Simulation summary

Within DFT-r2SCAN, the (110) Al2TeS2 surface (space group Cc) (remark: may be polar) is found to have a surface energy σ of 0.31 J/m².

Al4GeO8 (space group C2/m) was studied in DFT-r2SCAN, where its mass density equals 3.99 g cm⁻³, its energy relative to competing phases equals 13 meV per atom and its cohesive energy per atom equals 6.10 eV atom⁻¹. Experimentally, Al4GeO8 (phase not stated) has a density of 3.63 g/cm³.

Within the RPA on a reaction (on r²SCAN's orbitals), B1 LiH (reaction: release_H2) is found to have a RPA decomposition energy per H2 released of 1.93 eV per molecule.

Li2SiS3 (space group Cmc2_1) was studied in the RPA on formation and cohesion (on r²SCAN's orbitals), where its E_coh (RPA) equals 3.83 eV atom⁻¹ and its random-phase-approximation (RPA) formation energy equals -1.24 eV atom⁻¹.

SrCaAl2Si2N6 (space group P1) was studied in DFT-r2SCAN, where its mass density equals 3.71 g cm⁻³, its energy relative to competing phases equals 12 meV per atom and its cohesive energy per atom equals 5.58 eV atom⁻¹.

CuAuF5 (space group P-1) was studied in derived from the RPA on the spins' coupling (on r²SCAN+U's orbitals), where its E_FM − E_AFM for the lowest antiparallel configuration (RPA) equals 35 meV per magnetic atom.

the (11-23) Cd5Te4S surface (space group R3m) was studied in r²SCAN+rVV10, where its surface energy σ equals 0.43 J/m².

Within DFT-HSE06, Hf2MoO6 (space group Pbcn) is found to have a calculated E_g^dir of 1.75 eV and a mass density of 8.46 g cm⁻³.